Computed values

At the HSE06 level, Ca2Ge2PAs3 in C2 shows an average volume per atom of 25.1 Å3/atom.